Computed values

compound	system	theory	result
gaseous V(C5H5)2	from the crystal with space group P21/c, 2 formula units per primitive cell	r2SCAN on an unrelaxed geometry taken from a crystal	energy of the S = 1/2 state relative to the S = 3/2 state 65 kJ/mol
gaseous Co(C8H17N4)2 (C8H17N4 has SMILES CN(C)N=CC=N[N-]C(C)(C)C)	from the crystal with space group P-1, 2 formula units per primitive cell	r2SCAN on an unrelaxed geometry taken from a crystal	energy of the S = 1/2 state relative to the S = 3/2 state 59 kJ/mol; energy of the S = 5/2 state relative to the S = 3/2 state 203 kJ/mol